## 3C-SiC in F$\bar{4}$3m, cubic, N$_{\mathrm{i}}$ defect, neutral, 1 unpaired electron, 1e20 defects/cm³
r2SCAN + T-matrix and Boltzmann transport results
remark: this method missed its lab check; leaves out scattering by the defect's spin or reorientation; may not be converged in the phonon mesh
κ$_L$ (300 K, massless defect, IFC perturbation only): 263 W/m·K

## ZnInGaO4 in R3m, Au on Ga's site, ordered model, neutral, averaged over directions
r2SCAN + T-matrix and Boltzmann transport results
remark: this method missed its lab check; the real, disordered material conducts heat much less well
lattice thermal conductivity (LTC) with 1 × 10^17 defects/cm^3 at T = 300 K: 24.7 W/m·K
κ$_L$ at 300 K with 1 × 10¹⁸ defects/cm³: 24.5 W/m·K
lattice thermal conductivity (LTC) with 1 × 10^19 defects/cm^3 at T = 300 K: 23.0 W/m·K
κ$_{latt}$(300 K) at a defect concentration of 1×10²⁰ cm⁻³: 17.3 W/m·K
300 K lattice thermal conductivity at a defect density of 1E21 cm-3: 9.03 W/m·K

## wurtzite AlN in P6$_3$mc, hexagonal, Cl$_{\mathrm{N}}$ defect, charge +2, no free-carrier scattering, 1e20 defects/cm³, averaged over directions
HSE06 (partly with r2SCAN force constants) + T-matrix and Boltzmann transport results
remark: the same calculation in r2SCAN missed its lab check on dopants that give free carriers; the defect's scattering is probably a little low
300 K lattice thermal conductivity with phonon MFPs boundary-limited to 20 nm: 26.6 W/m·K
300 K lattice thermal conductivity with phonon MFPs boundary-limited to 100 nm: 52.9 W/m·K
300 K lattice thermal conductivity with phonon MFPs boundary-limited to 1000 nm: 94.8 W/m·K

## alpha-Al2O3 in R-3c, Cr on Al's site, neutral, 3 unpaired electrons, 1e20 defects/cm³, averaged over directions
PBEsol (partly with r2SCAN force constants) + T-matrix and Boltzmann transport results
remark: the same calculation in r2SCAN missed its lab check; leaves out scattering by the defect's spin or reorientation
300 K lattice thermal conductivity with phonon MFPs boundary-limited to 20 nm: 12.1 W/m·K
300 K lattice thermal conductivity with phonon MFPs boundary-limited to 100 nm: 20.0 W/m·K
300 K lattice thermal conductivity with phonon MFPs boundary-limited to 1000 nm: 29.3 W/m·K

## bixbyite In$_2$O$_3$ in Ia$\bar{3}$, cubic, Fe$_{\mathrm{i}}$ defect, charge +2, 4 unpaired electrons, no free-carrier scattering
r2SCAN + T-matrix and Boltzmann transport results
remark: this method missed its lab check on dopants that give free carriers; the defect's scattering is probably a little low; leaves out scattering by the defect's spin or reorientation; may not be converged in the phonon mesh; rough, as an atom is too loosely held to be harmonic
lattice thermal conductivity (LTC) with 1 × 10^17 defects/cm^3 at T = 300 K: 13.4 W/m·K
κ$_L$ at 300 K with 1 × 10¹⁸ defects/cm³: 13.2 W/m·K
lattice thermal conductivity (LTC) with 1 × 10^19 defects/cm^3 at T = 300 K: 12.0 W/m·K
κ$_{latt}$(300 K) at a defect concentration of 1×10²⁰ cm⁻³: 7.97 W/m·K

## wurtzite GaN in P6$_3$mc, hexagonal, Gd$_{\mathrm{Ga}}$ defect, neutral, 1e20 defects/cm³
PBEsol (partly with r2SCAN force constants) + T-matrix and Boltzmann transport results
remark: the same calculation in r2SCAN missed its lab check; from a small supercell, whose images affect the defect strongly
in-plane (⊥ c) lattice thermal conductivity at 300 K: 94.3 W/m·K
phonon thermal conductivity parallel to the c-axis at T = 300 K: 90.2 W/m·K